Calculations on trigonal KCdInCl6 (P312, No. 149) with r²SCAN (remark: without LO-TO splitting) yield a highest optical phonon frequency at Γ of 269 cm^-1.
With MACE-MPA-0 (machine-learned potential), we obtain for tetragonal LuSnO (P4/nmm, No. 129) (remark: without LO-TO splitting) a highest optical phonon frequency at Γ of 442 cm^-1.
With PBEsol, we obtain for trigonal Pb3Zn3S2Se4 (P3m1, No. 156) (remark: without LO-TO splitting) a highest optical phonon frequency at Γ of 303 cm^-1.
Calculations on monoclinic C10H6O6 (C2/c, No. 15) (at a pressure of 6 GPa) with r2SCAN+D3(BJ) (remark: without LO-TO splitting) yield a highest optical phonon frequency at Γ of 3371 cm^-1.
Calculations on orthorhombic Sr4SnGeO8 (Cmmm, No. 65) with MACE-MPA-0 (machine-learned potential) (remark: without LO-TO splitting) yield a highest optical phonon frequency at Γ of 732 cm^-1.
With PET-MAD-S 1.6 (machine-learned potential), we obtain for orthorhombic Y2ScBN4 (Pmmm, No. 47) (remark: without LO-TO splitting) a highest optical phonon frequency at Γ of 670 cm^-1.
Calculations on trigonal Mg2CdZnS4 (P3m1, No. 156) with MACE-MPA-0 (machine-learned potential) (remark: without LO-TO splitting) yield a highest optical phonon frequency at Γ of 362 cm^-1.
With LDA, we obtain for tetragonal MgSc2Fe (P4/mmm, No. 123) (remark: without LO-TO splitting) a highest optical phonon frequency at Γ of 292 cm^-1.
Calculations on monoclinic MnFe3Co2 (Pm, No. 6) with MEAM (force field) (remark: without LO-TO splitting) yield a highest optical phonon frequency at Γ of 295 cm^-1.
With PET-OMat-S (machine-learned potential), we obtain for orthorhombic AuAgGa2 (Cmcm, No. 63) (remark: without LO-TO splitting) a highest optical phonon frequency at Γ of 166 cm^-1.
Calculations on NaCl-type lutetium bismuthide with r²SCAN (remark: without LO-TO splitting) yield a highest optical phonon frequency at Γ of 117 cm^-1.
Calculations on trigonal Ba3La6CoIr2 (P-31m, No. 162) with PBEsol (remark: without LO-TO splitting) yield a highest optical phonon frequency at Γ of 143 cm^-1.